Computed values

A neutral C interstitial in FeCo2Pt in P4mm (32-atom cell) was studied in DFT-r2SCAN, where its electronic density of states near the Fermi level (within about 0.4 eV) equals 0.754 states/eV per atom, its spin polarization ratio near the Fermi energy equals -62.33 %, its total spin moment per cell equals 53.9 Bohr magnetons and its max. atomic spin moment ms equals 3.021 Bohr magnetons. A Zn substitutional on Ni in delta-Ni2Al3 in P-3m1 (1 in 12) was studied in DFT-PBEsol, where its electronic density of states near the Fermi level (within about 0.4 eV) equals 0.259 states/eV per atom. Y6Zn3Si2Ge in C2/m was studied in WC, where its electronic density of states near the Fermi level (within about 0.4 eV) equals 0.554 states/eV per atom. An Ag substitutional on Zn (site 2 of 3) in Zn4PdPt3Ca2 in C222 (1 in 12) was studied in optB88-vdW, where its electronic density of states near the Fermi level (within about 0.4 eV) equals 0.286 states/eV per atom. Al4Ga2N3As3 in P3m1 was studied in DFT-HSE06, where its electronic density of states near the Fermi level (within about 0.4 eV) equals 0.047 states/eV per atom. A Br substitutional on Se in V2Se in P4/nmm (1 in 8) was studied in rVV10, where its electronic density of states near the Fermi level (within about 0.4 eV) equals 0.866 states/eV per atom. Sn3Pt2 in P6_3/mmc was studied in N12, where its electronic density of states near the Fermi level (within about 0.4 eV) equals 0.343 states/eV per atom. Within HLE17, dicalcium cuprate (Ca2CuO3) in Immm is found to have an electronic density of states near the Fermi level (within about 0.4 eV) of 0.134 states/eV per atom.